Calculations on a surface Si atom (bonded to 4 Ni and Si, and to F of the adsorbate; 0.1 Å above the adsorbate-free surface's top heavy atom) beside reacted CF2 (split into CF (on Ni and Si) and F (on Si)) on bare NiSi(010), in the setting Pnma, whose b is the shortest axis (coverage 0.89 per nm²) with r²SCAN+rVV10 (remark: the thin slab distorts; the surface is metastable, as it has a lower form; other products may be lower) yield a shortest Si-Ni bond distance of 2.26 Å, a max. Si-Ni bond distance of 2.35 Å, a Si–Si bond length of 2.58 Å and a substrate–adsorbate bond distance d(Si–F) of 1.61 Å.